Ti on Hf's site next to interstitial H in HfO2 [Pca21] (charge -3, spin 1, about C1 symmetry, nucleus: O with 2 Hf at 1.99 to 2.06 Å and 1 Ti at 2.21 Å, 2.21 Å from the atom with the most spin) was studied in PBEsol on HSE06 geometries (remark: the electron may be partly the host's own), where its isotropic ¹⁷O hyperfine constant A_iso equals 1.95 MHz, its uniaxial hyperfine constant b of the oxygen-17 nucleus (A∥ = a + 2b) equals -0.85 MHz, its C_Q(¹⁷O) equals 1.26 MHz and its N↑ − N↓ in the atom's Voronoi cell equals 0.038 electrons.